{"compound": "Ta2Sc7CaC6Cl6", "space_group": "C2/m, monoclinic", "method": "DFT-r2SCAN", "ΔH_f [eV atom⁻¹]": -1.55}
{"compound": "Mn13Ge2I24 (01-1)", "space_group": "P-1, triclinic", "method": "r2SCAN+U+rVV10", "surface energy σ [J m-2]": 0.19}
{"compound": "ZnCd3", "space_group": "P6_3/mmc, hexagonal", "method": "r2SCAN+rVV10", "volume [Å^3/atom]": 19.8}
{"compound": "Na7O6P (11-1)", "space_group": "Cm, monoclinic", "method": "DFT-PBEsol", "surface energy σ [J m-2]": 0.41}
{"compound": "Nb3Ta2Ti2B4C4", "space_group": "Immm, orthorhombic", "method": "DFT-r2SCAN", "rigidity modulus [GPa]": 192, "Young's modulus of elasticity [GPa]": 469}
{"compound": "Ta3C", "space_group": "P63/mmc", "system": "(0001) surface", "method": "DFT-r2SCAN", "surface energy σ [J m-2]": 2.72}
{"compound": "Mg2BaO3", "space_group": "Immm, orthorhombic", "method": "DFT-r2SCAN", "rigidity modulus [GPa]": 68, "Young's modulus of elasticity [GPa]": 171}
{"compound": "LiZnGaAs2", "space_group": "P-4m2", "method": "r2SCAN+rVV10", "density [g/cm^3]": 5.06, "energy relative to the most stable decomposition products [meV atom⁻¹]": 75, "cohesive energy [eV atom⁻¹]": 2.96}
{"compound": "Tl2TiF6", "space_group": "R-3m", "method": "DFT-r2SCAN", "calculated VBM–CBM gap [eV]": 4.19}
{"compound": "zinc blende MgSe", "space_group": "F-43m, cubic", "method": "DFT-HSE06", "calculated VBM–CBM gap [eV]": 3.64, "experiment": "band gap = 4.0 eV (zincblende)"}
{"compound": "Hf2O2SeS", "space_group": "P2_1, monoclinic", "system": "substitutional nitrogen on the oxygen site (N_O)", "method": "the study of a defect (r2SCAN, along one configuration coordinate)", "room-temperature spectral width of the acceptor emission [eV]": 0.41, "defect Huang-Rhys factor S": 16.6}
{"compound": "Ti4N5", "space_group": "Cmcm", "method": "DFT-PBEsol", "rigidity modulus [GPa]": 161, "Young's modulus of elasticity [GPa]": 396}
{"compound": "sodalite-type Al6Ca4O13", "method": "r2SCAN+rVV10", "ΔH_f [eV atom⁻¹]": -3.31}
{"compound": "Hf3GeO8", "space_group": "P-43m, cubic", "method": "DD-r2SCANH with spin-orbit coupling", "calculated VBM–CBM gap [eV]": 6.92}
{"compound": "Cd2TlLiTe4", "space_group": "Pmn2_1, orthorhombic", "method": "DFT-HSE06", "calculated VBM–CBM gap [eV]": 1.44}
{"compound": "Sc16EuBa15O40", "space_group": "Pm, monoclinic", "method": "DFT-r2SCAN", "volume [Å^3/atom]": 15.6}